DFT results

With DD-RSH-CAM, we obtain for the Cd(Hf) defect in hafnon (HfSiO4) (remark: this charge state isn't settled) a r_min(Cd–O), charge state q = +2 of 2.04 Å, an off-center distance of the Cd dopant, charge state +2 of 0.39 Å, a r_min(Cd–O), charge state q = 0 of 2.15 Å, an off-center distance of the Cd dopant, charge state 0 of 0.24 Å, a r_min(Cd–O), charge state q = -1 of 2.20 Å and an off-center distance of the Cd dopant, charge state -1 of 0.08 Å.

Calculations on the Cd(Zn) defect in B4 ZnO with DD-RSH-CAM (remark: this charge state isn't settled) yield a r_min(Cd–O), charge state q = +2 of 2.06 Å and an off-center distance of the Cd dopant, charge state +2 of 0.59 Å.